Simulation summary

## hexagonal Hf4CuGaC2 (P-6m2), Ni replacing Cu (NiCu), 1 of 4 replaced
PBEsol results
substitution energy: -0.4 eV

## trigonal TaSnSSe3 (P3m1), I replacing S (IS), 1 of 4 replaced
LDA results
remark: doubtful: it includes the strain energy of another functional's geometry
substitution energy: -0.3 eV

## tetragonal RbCoF3 (P4/mmm), Fe replacing Co (FeCo), 1 of 6 replaced
PBEsol results
substitution energy: -0.9 eV

## tetragonal Sr3Ir4Ga4 (I-42m), Si replacing Ga (SiGa), 1 of 12 replaced
r2SCAN results
substitution energy: -0.7 eV

## MgZr2 (C2/m), Na substituting for Zr, 1 in 24
PBEsol results
substitution energy: 1.3 eV

## monoclinic Pd5Zn6 (C2/m), Ni replacing Pd (NiPd) (site 3 of 3), 1 of 15 replaced
PBEsol results
substitution energy: 0.8 eV

## triclinic Ga3AlAsSb3 (P1), Te replacing Sb (TeSb) (site 2 of 3), 1 of 12 replaced
PBEsol results
remark: doubtful
substitution energy: 0.1 eV

## tetragonal Ti2Mo (I4/mmm), Zr replacing Ti (ZrTi), 1 of 18 replaced
r2SCAN results
substitution energy: 0.2 eV

## gamma-Ti3O5 (C2/c), Be replacing O (BeO) (site 1 of 3), 1 of 20 replaced
BEEF-vdW results
remark: doubtful: it includes the strain energy of another functional's geometry
substitution energy: 5.9 eV

## τ-MnAl (P4/mmm), Zn substituting for Mn, 1 in 16
HSE06 results
remark: doubtful
substitution energy: 0.2 eV

## monoclinic In2Ga4PAs5 (Cm), Al replacing In (AlIn) (next to 2 As and 2 P), 1 of 6 replaced
PBEsol results
substitution energy: -0.6 eV

## hexagonal ZrIrSn (P-62c), Cd replacing Sn (CdSn), 1 of 12 replaced
optB88-vdW results
remark: doubtful: it includes the strain energy of another functional's geometry
substitution energy: 0.4 eV